* amorphous SrTiO3, reaction Sr-O + H2 → Sr-H + H-O of one molecule with one Sr-O bond, at one 2.59 Å bond picked as typical, with the attacked Sr bonded to 7 O, and the leaving O to 1 Ti and 3 Sr at angles of 89°, 97° and 110° to the bond: r²SCAN+rVV10 (remark: this method missed its lab check on reaction energies; a learned potential made the glass; other bonds change too; the search is unsure in glasses with a metal; reducing the cations instead may be far more favourable; the attacked bond doesn't fully break) ΔE_rxn (vs. free molecule + empty glass, negative = favourable) 1.21 eV
* Si3N4(0001) (beta phase) with surface concentrations of 6.0 × 10¹⁴ F/cm² and 6.0 × 10¹⁴ NH/cm², etch step (*N)2SiF2 + Cl(g) → (*N)SiClF2 + *N• (Cl• breaking the Si-N back bond, from the Si side; once the site has reacted with 1 HF; the site also has a dative bond to *NH2), 1.50 nm² cell: r²SCAN+rVV10 (remark: not checked against measurements; other bonds change too; without the halogen atom's spin-orbit coupling) energy of the product relative to the separated reactants -0.83 eV, E_rxn at the lowest-energy site found, separated reactants → product -0.85 eV
* bond-breaking step that turns adsorbed SiI3 into adsorbed SiI2 plus iodine adatom on Co/Si-terminated CoSi2(110): r²SCAN+rVV10//rev-vdW-DF2 (remark: not checked against measurements; an adsorbate has partly split) ΔE_rxn (species adsorbed separately) -0.40 eV
* conversion of surface-bound cyclo[CCCH2CH2CH(O)CCH2CH] to cyclo[CCCH2CH2CH(O)CCHCH] by O adatoms, with OH* as co-product, on Ir(100): optB88-vdW//rev-vdW-DF2 (remark: not checked against measurements) ΔE_rxn (species adsorbed separately) -0.11 eV
* the reaction AlH* → Al* + H* on Al-terminated D023-ZrAl3(110): rev-vdW-DF2 (remark: this method puts whole depositions too far uphill) ΔE_rxn (species adsorbed separately) -0.21 eV
* the reaction PFO* → PF* + O* on Rh(100): rev-vdW-DF2 (remark: not checked against measurements) ΔE_rxn (species adsorbed separately) -0.36 eV
* H-terminated Ge(100)-(2×1) (one H per dimer atom), etch step (*Ge)2(*GeH)Ge• + SF4(g) → (*Ge)2(*GeH)GeF + SF3(g) (the dangling bond taking F from SF4), 1.28 nm² cell: rev-vdW-DF2//r²SCAN+rVV10 (remark: not checked against measurements; a structure isn't fully relaxed) overall reaction energy (isolated reactants to isolated products) -0.75 eV, desorption energy E_des of the volatile product 0.56 eV
* the reaction Si3H8* → SiH3SiHSiH3* + H* on Si-terminated NbSi2(10-12) precovered with 7.8 CH3O per nm², 1.53 nm² cell: rev-vdW-DF2 (remark: not checked against measurements; the surface itself rearranges; an adsorbed state may be short-lived; it may split as it lands; the layer rearranges into a higher form than its reference, and a lower one may exist) ΔE_rxn (species adsorbed separately) 0.72 eV
* surface decomposition of CH3CH2C* to CH3CHC* + H* on the Si termination of Mo5Si3(110): optB88-vdW//rev-vdW-DF2 (remark: not checked against measurements) ΔE_rxn (species adsorbed separately) -0.01 eV
* [CH3][N]1[Si]2[N]([CH3])[C]12[CH3]* → cyclo[C(CH3)(NCH3)N(CH3)Si]* step at the Ni(111) surface: RPBE//rev-vdW-DF2 (remark: not checked against measurements; a bond is so stretched that an adsorbate may be little more than its pieces) ΔE_rxn (species adsorbed separately) 1.54 eV
* reaction Al(N(CH3)2)(dmap)* → Al(dmap)* + N(CH3)2* on Al-terminated Ni2Al3(10-11), dmap: 1-dimethylamino-2-propoxide: optB88-vdW//rev-vdW-DF2 (remark: this method puts whole depositions too far uphill) ΔE_rxn (species adsorbed separately) 0.10 eV
* CH3C(CH2)NCHCH* → CH2C(CH2)NCHCH* + H* on the Ni/Si-terminated NiSi(010) surface (lattice parameters b < a < c): rev-vdW-DF2 (remark: not checked against measurements) ΔE_rxn (species adsorbed separately) -0.12 eV